Computed values

We ran HISS on the (110) surface of MgRuNiGa [F-43m] (10.5 Å film) (remark: doubtful) and found that its DOS near E_F (about ±0.2 eV) is 0.360 states/eV per atom.